{"formula": "tetragonal MnGaSbO6", "sg": "P42nm", "xc": "r2SCAN+U", "B0 [GPa]": 225}
{"formula": "Ac3GeTe2I", "sg": "I4122", "xc": "r2SCAN+rVV10", "B0 [GPa]": 30}
{"formula": "trigonal In18RuMoReO36", "sg": "P3", "xc": "r2SCAN", "B0 [GPa]": 172}
{"formula": "cubic LiCo2Ge", "sg": "Fm-3m", "xc": "r2SCAN", "B0 [GPa]": 131}
{"formula": "Sn9As6OS2", "sg": "Cm", "xc": "r2SCAN", "B0 [GPa]": 40}
{"formula": "Ta6B4C5", "sg": "C2/m", "xc": "PBEsol", "B0 [GPa]": 325}
{"formula": "tetragonal Mg4AlSbTe4", "sg": "I-4", "xc": "r2SCAN+rVV10", "B0 [GPa]": 39}
{"formula": "orthorhombic Ta3NbSi2", "sg": "Cmmm", "xc": "PBEsol", "B0 [GPa]": 222}